DFT results

formula & symmetry & case & functional & remark & atomic volume [Å³/atom] \\
\hline
In$_{4}$BAs$_{3}$Sb$_{2}$ & Cm & biaxial ε$_{∥}$ = +2%, (001) plane & SG4 & - & 27 \\
Pb$_{2}$CdSnTe$_{4}$ & R3m & - & GGA-PBEsol & - & 31 \\
PbGeP$_{2}$ & I-42d & - & r2SCAN-L & - & 24 \\
BaZrS$_{4}$ & C2/c & - & r²SCAN & - & 30 \\
Ca2Au2AsSb & P3m1 & +1% biaxial strain in the (0001) plane & MACE-MPA-0 (machine-learned potential) & - & 24 \\
mercurous azide & P2$_{1}$/c & - & r2SCAN+D3(BJ) & - & 16 \\
C4H7BrINSe2 & Cc & - & r²SCAN & - & 15 \\
AgTlS$_{2}$ & Amm2 & - & GGA-PBEsol & - & 25 \\
CuInSTe & R3m & - & GGA-PBEsol & - & 25 \\
V6RhGa & Pm-3 & - & PET-OMAD-S (machine-learned potential) & - & 13 \\
FeCo$_{3}$Si$_{2}$ & C2/m & under 2.5 GPa & MACE-MPA-0 (machine-learned potential) & doubtful & 11 \\
Rh4Co5Ni & P-6m2 & - & GGA-PBEsol & - & 12 \\
CoPdSi$_{4}$ & P4/mmm & - & LDA & - & 14 \\
Ta$_{2}$Co$_{2}$AlSb & I-42d & - & r²SCAN & - & 16 \\
NbCrP & P-62m & - & MACE-MPA-0 (machine-learned potential) & - & 13 \\
Pb$_{3}$P$_{2}$Se$_{6}$ & P-3 & +1% [1-100] uniaxial strain & GGA-PBEsol & - & 28 \\